Computed values

When La2LuYO6 (Pm) is calculated with DFT-PBEsol, the crystal density is 7.368 g/cm3, the nearest-neighbor distance averaged over all atoms is 2.253 Å, the lattice parameter a is 5.826 Å, the unit-cell edge length b is 3.745 Å, the c is 6.587 Å and the β (conventional cell) is 90.64 deg.
We ran DFT-PBE on In3AlGaP3As2 (Cm) and found that its crystal density is 4.505 g/cm3, its nearest-neighbor distance averaged over all atoms is 2.465 Å, its lattice parameter a is 13.75 Å, its unit-cell edge length b is 4.144 Å, its c is 10.17 Å and its β (conventional cell) is 119.6 deg.
We ran DFT-PBEsol on hexagonal ScGaO₃ (P6₃/mmc, #194) and found that its crystal density is 4.914 g/cm3, its nearest-neighbor distance averaged over all atoms is 1.968 Å, its lattice parameter a is 3.289 Å, its c is 11.73 Å and its mean bond length at the Sc site for 6-fold coordination is 2.137 Å.
When rhombohedral Y₂Al₅InN₈ (R3̄m, #166) is calculated with DFT-PBEsol, the crystal density is 5.429 g/cm3, the nearest-neighbor distance averaged over all atoms is 2.139 Å, the lattice parameter a is 3.083 Å, the c is 60.15 Å, the mean bond length at the In site for 6-fold coordination is 2.293 Å and the mean bond length at the Al site for 6-fold coordination is 2.106 Å.
When SnHfTi2O8 (P3m1) is calculated with DFT-PBEsol, the crystal density is 2.699 g/cm3, the nearest-neighbor distance averaged over all atoms is 1.823 Å, the lattice parameter a is 6.099 Å, the c is 9.951 Å, the mean bond length at the Hf site for 4-fold coordination is 1.933 Å and the mean bond length at the Ti site for 4-fold coordination is 1.802 Å.
We ran DFT-PBE on monoclinic Ga₈P₆AsSb (Cm, #8) and found that its crystal density is 4.394 g/cm3, its nearest-neighbor distance averaged over all atoms is 2.402 Å, its lattice parameter a is 26.06 Å, its unit-cell edge length b is 3.976 Å, its c is 6.886 Å and its β (conventional cell) is 95.08 deg.
We ran DFT-PBEsol on Hf2Zr4TiNbO16 (Imm2) and found that its crystal density is 6.333 g/cm3, its nearest-neighbor distance averaged over all atoms is 2.036 Å, its lattice parameter a is 6.781 Å, its unit-cell edge length b is 6.806 Å, its c is 12.71 Å and its mean bond length at the Ti site for 6-fold coordination is 2.013 Å.
We ran DFT-PBE on orthorhombic GaAl₂As₃ (Imm2, #44) and found that its crystal density is 4.091 g/cm3, its nearest-neighbor distance averaged over all atoms is 2.481 Å, its lattice parameter a is 4.057 Å, its unit-cell edge length b is 12.17 Å, its c is 5.731 Å and its mean bond length at the As site for 4-fold coordination is 2.483 Å.
When monoclinic Hf₂ZrS₄Se₂ (Cm, #8) is calculated with PBE+D3(BJ), the crystal density is 5.988 g/cm3, the nearest-neighbor distance averaged over all atoms is 2.565 Å, the lattice parameter a is 13.36 Å, the unit-cell edge length b is 3.655 Å, the c is 8.625 Å and the β (conventional cell) is 104.7 deg.
When orthorhombic Au₂Hg₆SO₃ (Pmm2, #25) is calculated with PBE+D3(BJ), the crystal density is 11.28 g/cm3, the nearest-neighbor distance averaged over all atoms is 2.247 Å, the lattice parameter a is 6.563 Å, the unit-cell edge length b is 7.731 Å, the c is 4.867 Å and the mean bond length at the O site for 2-fold coordination is 2.070 Å.
We ran DFT-PBE on tetragonal Ce₂SnSiO₈ (I4̄m2, #119) and found that its crystal density is 5.374 g/cm3, its nearest-neighbor distance averaged over all atoms is 1.891 Å, its lattice parameter a is 7.176 Å, its c is 6.661 Å, its mean bond length at the Si site for 4-fold coordination is 1.663 Å and its mean bond length at the Sn site for 4-fold coordination is 1.951 Å.
When monoclinic Al₄B₂O (Cm, #8) is calculated with DFT-r2SCAN, the crystal density is 2.282 g/cm3, the nearest-neighbor distance averaged over all atoms is 1.872 Å, the lattice parameter a is 11.35 Å, the unit-cell edge length b is 6.783 Å, the c is 6.639 Å and the β (conventional cell) is 124.0 deg.
When tetragonal Cs₂SnPbBr₆ (P4/mmm, #123) is calculated with DFT-r2SCAN, the crystal density is 4.367 g/cm3, the nearest-neighbor distance averaged over all atoms is 3.169 Å, the mean bond length at the Pb site for 6-fold coordination is 2.963 Å and the mean bond length at the Sn site for 6-fold coordination is 2.920 Å.
We ran DFT-PBE on orthorhombic ordered In₀.₇₅Al₀.₂₅N (Pmc2₁, #26) and found that its crystal density is 6.134 g/cm3, its nearest-neighbor distance averaged over all atoms is 2.041 Å, its lattice parameter a is 3.438 Å, its unit-cell edge length b is 12.03 Å, its c is 5.597 Å and its mean bond length at the In site for 4-fold coordination is 2.172 Å.
When rhombohedral LuSc₃Ga₂Al₂O₁₂ (R3, #146) is calculated with DFT-PBE, the crystal density is 5.405 g/cm3, the nearest-neighbor distance averaged over all atoms is 1.960 Å, the lattice parameter a is 5.201 Å, the c is 27.35 Å and the mean bond length at the Sc site for 6-fold coordination is 2.137 Å.
When monoclinic Cs₅KZnSe₄ (Cc, #9) is calculated with DFT-PBE, the crystal density is 3.995 g/cm3, the nearest-neighbor distance averaged over all atoms is 3.101 Å, the lattice parameter a is 11.01 Å, the unit-cell edge length b is 19.11 Å, the c is 8.578 Å and the β (conventional cell) is 91.74 deg.